First-principles data

r²SCAN+U gives CeCu3Cr4O12 (space group Im-3) a formation energy of -2.0 eV per atom.
DFT (r2SCAN) gives diiron silicide (Fe2Si) (space group P-3m1) a formation energy of -0.2 eV per atom. Experimentally, Fe2Si (phase not stated) has a formation enthalpy of -0.269 eV/atom.
r²SCAN+rVV10 gives Cs2LiCoCl6 (space group R-3m) a formation energy of -1.8 eV per atom.
r²SCAN+D3 gives Ca(ClO4)2·4H2O (space group P-1) a formation energy of -0.9 eV per atom. Experimentally, Ca(ClO4)2·4H2O (P-1) has a formation enthalpy of -465.8 kcal/mol for Ca(ClO4)2(H2O)4 (298 K).